Simulation summary

PdLaP (#187) | r²SCAN | n(P 3p) per atom summed over filled states 3.8 | occupied P 3p band center relative to the Fermi level -3.30 eV
GaMnCr4 (#12) | r²SCAN | n(Ga 4p) per atom summed over filled states 2.7 | occupied Ga 4p band center relative to the Fermi level -3.69 eV
C12H30Cl3CoN6 (#148) | r2SCAN+rVV10 | n(C 2p) per atom summed over filled states 2.9 | centre of gravity of the occupied C 2p states with respect to the top of the valence band -5.68 eV | n(Cl 3p) per atom summed over filled states 5.7 | centre of gravity of the occupied Cl 3p states with respect to the top of the valence band -0.92 eV
Ga3RuCo2Zr3 (#189) | r²SCAN | n(Ga 4s) per atom summed over filled states 1.1 | occupied Ga 4s band center relative to the Fermi level -6.97 eV | n(Ga 4p) per atom summed over filled states 2.3 | occupied Ga 4p band center relative to the Fermi level -2.83 eV
Pt3Sc4 (#166) | r²SCAN | n(Sc 3d) per atom summed over filled states 1.8 | occupied Sc 3d band center relative to the Fermi level -2.71 eV | n(Pt 5d) per atom summed over filled states 9.0 | occupied Pt 5d band center relative to the Fermi level -4.14 eV
CoLa4Si (#2) | r²SCAN | n(La 5d) per atom summed over filled states 2.2 | occupied La 5d band center relative to the Fermi level -1.47 eV | n(La 4f) per atom summed over filled states 0.2 | occupied La 4f band center relative to the Fermi level -1.23 eV | n(Co 3d) per atom summed over filled states 7.9 | occupied Co 3d band center relative to the Fermi level -1.75 eV
Ca5Ge2Sb2 (#64) | r2SCAN+rVV10 | n(Ge 4s) per atom summed over filled states 1.6 | occupied Ge 4s band center relative to the Fermi level -7.98 eV | n(Ge 4p) per atom summed over filled states 3.7 | occupied Ge 4p band center relative to the Fermi level -1.81 eV | n(Sb 5s) per atom summed over filled states 1.8 | occupied Sb 5s band center relative to the Fermi level -8.55 eV
PtRh6V2 (#12) | r²SCAN | n(V 3d) per atom summed over filled states 3.7 | occupied V 3d band center relative to the Fermi level -2.22 eV | n(Rh 4d) per atom summed over filled states 8.2 | occupied Rh 4d band center relative to the Fermi level -3.08 eV | n(Pt 5d) per atom summed over filled states 8.8 | occupied Pt 5d band center relative to the Fermi level -4.19 eV
Y3As2S (P-3m1) | r²SCAN | n(Y 4d) per atom summed over filled states 2.0 | n(As 4s) per atom summed over filled states 1.5 | occupied As 4s band center relative to the Fermi level -11.22 eV | n(As 4p) per atom summed over filled states 4.0 | occupied As 4p band center relative to the Fermi level -3.12 eV | n(S 3p) per atom summed over filled states 4.7
AuIrB (#70) | r²SCAN | n(Ir 5d) per atom summed over filled states 7.9 | occupied Ir 5d band center relative to the Fermi level -3.90 eV | n(Au 5d) per atom summed over filled states 9.6 | occupied Au 5d band center relative to the Fermi level -4.78 eV | n(B 2p) per atom summed over filled states 2.6 | occupied B 2p band center relative to the Fermi level -5.34 eV
InCu5La12 (#71) | r²SCAN | n(In 5s) per atom summed over filled states 1.2 | occupied In 5s band center relative to the Fermi level -5.29 eV | n(In 5p) per atom summed over filled states 2.3 | occupied In 5p band center relative to the Fermi level -1.22 eV
LiSr2IO6 (C2/m) | r²SCAN | n(I 5p) per atom summed over filled states 1.4 | centre of gravity of the occupied I 5p states with respect to the top of the valence band -5.83 eV | n(O 2p) per atom summed over filled states 5.1 | centre of gravity of the occupied O 2p states with respect to the top of the valence band -2.07 eV